{"compound": "Ge6SSe2Te3", "space_group": "C2/m, no. 12", "method": "DFT (PBE)", "formation energy from the elements [eV atom⁻¹]": -0.12}
{"compound": "As (arsenic)", "space_group": "Imma, no. 74", "system": "at 2 GPa", "method": "DFT-LDA", "remark": "doubtful: it includes the strain energy of another functional's geometry", "enthalpy relative to the Cmce phase [meV atom⁻¹]": -50.76}
{"compound": "ordered AlTa0.5Nb0.5O4", "space_group": "Cm, no. 8", "system": "-1% biaxial strain in the (001) plane", "method": "DFT (PBE)", "remark": "doubtful", "average electron effective mass [m₀]": 2.86}
{"compound": "ordered PtS0.5Se1.5", "system": "two-dimensional crystal", "method": "r2SCAN meta-GGA", "remark": "doubtful: it includes the strain energy of another functional's geometry", "formation energy from the elements [eV atom⁻¹]": -0.43}
{"compound": "ordered Sn0.5Ge0.5S0.5Te0.5", "space_group": "R3m, no. 160", "system": "+1.12% shear strain between [1-100] and [0001]", "method": "SCAN", "remark": "doubtful", "hole eff. mass (directional harmonic avg.) [m₀]": 0.123}
{"compound": "Ta3B2Si", "space_group": "P-3m1, no. 164", "method": "PET-OMAD-S (machine-learned potential)", "formation energy from the elements [eV atom⁻¹]": -0.49}
{"compound": "orthorhombic zinc silicon nitride", "system": "+0.5% biaxial strain in the (001) plane", "method": "r2SCAN meta-GGA", "longest Si–neighbour distance in the first coordination sphere [Å]": 1.756, "out-of-plane strain normal to (001) [%]": -0.220}
{"compound": "Mn3Co3Sn2", "space_group": "P-4m2, no. 115", "method": "DFT (PBEsol)", "total magnetic moment per atom [μ_B/atom]": 1.52}
{"compound": "Sr2RuNbO6", "space_group": "C2/m, no. 12", "method": "DFT (PBEsol)", "a [Å]": 9.681, "unit-cell parameter b [Å]": 5.579, "cell length c [Å]": 5.618, "mass per unit volume [g/cm³]": 6.250, "average nearest-neighbor distance [Å]": 2.099, "conventional-cell β [degrees]": 125.4}
{"compound": "MoSi4C5", "space_group": "P3m1", "system": "+0.8% uniaxial strain along [11-20]", "method": "DFT (PBEsol)", "volume [Å³/atom]": 10.9}
{"compound": "CaFe2PAs", "space_group": "I4mm, no. 107", "system": "-3% uniaxial strain along [100]", "method": "DFT (PBEsol)", "cell length c [Å]": 10.14, "mass per unit volume [g/cm³]": 5.782, "average nearest-neighbor distance [Å]": 2.362, "minimum distance from P to its nearest neighbors [Å]": 2.156, "longest P–neighbour distance in the first coordination sphere [Å]": 2.186, "average lateral strain [%]": 1.077}
{"compound": "wurtzite Si0.5Ge0.5", "space_group": "P63mc, no. 186", "method": "DFT (PBEsol)", "remark": "doubtful: it includes the strain energy of another functional's geometry", "ΔE relative to R3m [meV atom⁻¹]": 11.45}